the gas-phase reaction [Mg(CF3)2]2 → 2 Mg(CF3)2; a collision-limit estimate on CCSD(T)//PBE0-D3(BJ) (remark: not checked against measurements; a species has a lower, rearranged form); log₁₀ of the upper-bound high-pressure-limit rate coefficient in s⁻¹ at 200 °C: -3.7; log₁₀ of the upper-bound high-pressure-limit rate coefficient in s⁻¹ at 300 °C: 0.2; log₁₀ of the upper-bound high-pressure-limit rate coefficient in s⁻¹ at 400 °C: 2.9
the gas-phase reaction ZnMe(OPh) → ZnMe + OPh; a collision-limit estimate on ωB97M(2)//PBE0-D3(BJ) (remark: not checked against measurements); log₁₀ of the upper-bound high-pressure-limit rate coefficient in s⁻¹ at 200 °C: -17.2; log₁₀ of the upper-bound high-pressure-limit rate coefficient in s⁻¹ at 300 °C: -11.0; log₁₀ of the upper-bound high-pressure-limit rate coefficient in s⁻¹ at 400 °C: -6.6
gas-phase reaction [La(SH)3]2 → 2 La(SH)3; a collision-limit estimate on PBE0-D3(BJ) (remark: not checked against measurements); log₁₀ of the upper-bound high-pressure-limit rate coefficient in s⁻¹ at 200 °C: -9.6; log₁₀ of the upper-bound high-pressure-limit rate coefficient in s⁻¹ at 300 °C: -4.4; log₁₀ of the upper-bound high-pressure-limit rate coefficient in s⁻¹ at 400 °C: -0.8
the gas-phase reaction BH2(CF3) → BH2 + CF3; a collision-limit estimate on PBE0-D3(BJ) (remark: not checked against measurements); log₁₀ of the upper-bound high-pressure-limit rate coefficient in s⁻¹ at 200 °C: -27.5; log₁₀ of the upper-bound high-pressure-limit rate coefficient in s⁻¹ at 300 °C: -19.6; log₁₀ of the upper-bound high-pressure-limit rate coefficient in s⁻¹ at 400 °C: -14.1
gas-phase reaction P(NEt2)3 → P(NEt2)2 + NEt2; a collision-limit estimate on PBE0-D3(BJ) (remark: not checked against measurements); log₁₀ of the upper-bound high-pressure-limit rate coefficient in s⁻¹ at 200 °C: -7.3; log₁₀ of the upper-bound high-pressure-limit rate coefficient in s⁻¹ at 300 °C: -2.3; log₁₀ of the upper-bound high-pressure-limit rate coefficient in s⁻¹ at 400 °C: 1.2
the gas-phase reaction Sn(acac)2 → Sn(acac) + acac, acac: acetylacetonato; a collision-limit estimate on ωB97M-V//PBE0-D3(BJ) (remark: not checked against measurements); log₁₀ of the upper-bound high-pressure-limit rate coefficient in s⁻¹ at 200 °C: -17.9; log₁₀ of the upper-bound high-pressure-limit rate coefficient in s⁻¹ at 300 °C: -11.2; log₁₀ of the upper-bound high-pressure-limit rate coefficient in s⁻¹ at 400 °C: -6.4
the gas-phase reaction CuCl(CO) → CuCl + CO; a collision-limit estimate on PBE0-D3(BJ) (remark: not checked against measurements); log₁₀ of the upper-bound high-pressure-limit rate coefficient in s⁻¹ at 200 °C: -1.8; log₁₀ of the upper-bound high-pressure-limit rate coefficient in s⁻¹ at 300 °C: 1.5; log₁₀ of the upper-bound high-pressure-limit rate coefficient in s⁻¹ at 400 °C: 3.9
gas-phase reaction Mn(hfac)2 → Mn(hfac) + hfac, hfac: hexafluoroacetylacetonato; a collision-limit estimate on ωB97M(2)//PBE0-D3(BJ) (remark: not checked against measurements); log₁₀ of the upper-bound high-pressure-limit rate coefficient in s⁻¹ at 200 °C: -30.3; log₁₀ of the upper-bound high-pressure-limit rate coefficient in s⁻¹ at 300 °C: -21.2; log₁₀ of the upper-bound high-pressure-limit rate coefficient in s⁻¹ at 400 °C: -14.9